Computed values

Compound & System & Method & Ground-state spin multiplicity \\
\hline
gaseous Rh(Me-amd)(CO)2 & Me-amd: N,N'-dimethylacetamidinate & ωB97M-V//PBE0-D3(BJ) & 1 \\